Formula & Case & Method & Remark & ΔE_sub [eV] \\
\hline
tetragonal Pb₃O₄ & Se-on-O substitution (site 2 of 2), 1-in-16 replacement & DFT-LDA & doubtful: it includes the strain energy of another functional's geometry & 2.53 \\